DFT results

With rev-vdW-DF2 on r²SCAN+rVV10 geometries, we obtain for the reaction W-O + NH3 → W-NH2 + H-O of one molecule with one W-O bond in glassy WO₃ (for one representative 1.93 Å W–O bond, attacked W coordinated by 6 O, leaving O by 2 W, W–O–W angle 109°) (remark: barely checked against measurements; a learned potential made the glass; its cells are open ones, with large voids; probably about 0.2 eV too low, to judge by coupled cluster on molecules; the search is unsure in glasses with a metal; the attacked bond doesn't fully break) a transition-state energy (relative to the free gas and the empty glass) of 0.62 eV and an activation barrier (from the molecule's lowest state beside the bond) of 1.36 eV.

Calculations on the reaction S-S + NH3 → S-NH2 + H-S of one molecule with one S-S bond in glassy GeS₂ (single bond picked as typical, 2.02 Å, attacked S with S/Ge neighbour counts 1/1, leaving S with S/Ge counts 1/1, angle 105° to the bond) with r²SCAN+rVV10 (remark: barely checked against measurements; a learned potential made the glass; probably about 0.2 eV too low, to judge by coupled cluster on molecules; the highest of 2 saddles) yield a transition-state energy (relative to the free gas and the empty glass) of 2.31 eV and an activation barrier (from the molecule's lowest state beside the bond) of 2.68 eV.